Simulation summary

Al3GaSnSb2Te [Cm] was studied in PBEsol0+SOC, where its energy of mixing ΔE_mix (reference states: Ga4SnSb2Te and Al4SnSb2Te, both in space group I-42m) equals 1.170 meV per atom.